Within SCAN+rVV10, an As-on-Pt substitution (AsPt) in A15 Mo3Pt (#223) (site fraction 1/8) (remark: doubtful: it includes the strain energy of another functional's geometry) is found to have a substitutional energy of 0.32 eV.
A 2D slab of InGe6Te8 (#148) (number of layers: 2) was studied in DFT (LDA), where its N(E) within ~0.2 eV of EF equals 0.541 states/eV per atom.
A neutral vacancy on the Ta sublattice (VTa) in Ba2FeTaO6 (#225) (40-atom host supercell, chemical potentials taken from the elemental phases) was studied in DFT (PBEsol) (remark: not the ground state), where its E_form equals 9.39 eV.
Within hybrid DFT (HSE06), a neutral Ge vacancy in Ti2GeN (R-3m) (28-atom cell, from the pure elements) (remark: doubtful: it includes the strain energy of another functional's geometry) is found to have an E_form of 1.33 eV.